Computed values

We ran TASK on B19 IrW (remark: not checked against measurements) and found that its total Fermi surface area, summed over both spins is 40.9 Å⁻², its average carrier speed at the Fermi level is 7.25 ×10⁵ m/s and its N(EF) is 0.571 states/(eV atom).

When Cu₂LiGe (Fm-3m, cubic) is calculated with HSE06 (remark: not checked against measurements), the total Fermi surface area, summed over both spins is 32.4 Å⁻², the average carrier speed at the Fermi level is 13.2 ×10⁵ m/s and the N(EF) is 0.192 states/(eV atom).

When InTi₂C MAX phase is calculated with LAK (remark: not checked against measurements), the total Fermi surface area, summed over both spins is 15.6 Å⁻², the average carrier speed at the Fermi level is 5.55 ×10⁵ m/s and the N(EF) is 0.270 states/(eV atom).

We ran r2SCAN on B2 CuSc (remark: not checked against measurements) and found that its total Fermi surface area, summed over both spins is 32.8 Å⁻², its average carrier speed at the Fermi level is 5.87 ×10⁵ m/s and its N(EF) is 0.619 states/(eV atom).

We ran HSE06 on Al₂IrLi (Fm-3m, cubic) (remark: not checked against measurements) and found that its total Fermi surface area, summed over both spins is 36.2 Å⁻², its average carrier speed at the Fermi level is 10.3 ×10⁵ m/s and its N(EF) is 0.320 states/(eV atom).

We ran PBEsol on Hf₂Si (I4/mcm, tetragonal) (remark: not checked against measurements) and found that its total Fermi surface area, summed over both spins is 16.4 Å⁻², its average carrier speed at the Fermi level is 5.01 ×10⁵ m/s and its N(EF) is 0.431 states/(eV atom).

When Ru₃LuB₂ (P6/mmm, hexagonal) is calculated with r²SCAN + SOC (remark: not checked against measurements; the lattice has imaginary phonons at 295 K in one or more functionals), the total Fermi surface area, summed over both spins is 26.5 Å⁻², the average carrier speed at the Fermi level is 4.46 ×10⁵ m/s and the N(EF) is 0.587 states/(eV atom).

We ran PBEsol on β1-Ni₃Si (remark: not checked against measurements) and found that its total Fermi surface area, summed over both spins is 11.6 Å⁻², its average carrier speed at the Fermi level is 1.79 ×10⁵ m/s and its N(EF) is 0.539 states/(eV atom).

When B19 RhMo is calculated with RPBE (remark: not checked against measurements; the lattice has imaginary phonons at 295 K in one or more functionals), the total Fermi surface area, summed over both spins is 46.9 Å⁻², the average carrier speed at the Fermi level is 5.89 ×10⁵ m/s and the N(EF) is 0.794 states/(eV atom).

We ran PBEsol on L12 Ag₃Mg (remark: not checked against measurements) and found that its total Fermi surface area, summed over both spins is 35.7 Å⁻², its average carrier speed at the Fermi level is 13.2 ×10⁵ m/s and its N(EF) is 0.288 states/(eV atom).

When Co₂ZrSi₂ (I4/mmm, tetragonal) is calculated with r²SCAN + SOC (remark: not checked against measurements), the total Fermi surface area, summed over both spins is 23.7 Å⁻², the average carrier speed at the Fermi level is 5.12 ×10⁵ m/s and the N(EF) is 0.412 states/(eV atom).

We ran RPBE on L21 InCu₂Sc (remark: not checked against measurements) and found that its total Fermi surface area, summed over both spins is 22.3 Å⁻², its average carrier speed at the Fermi level is 6.37 ×10⁵ m/s and its N(EF) is 0.425 states/(eV atom).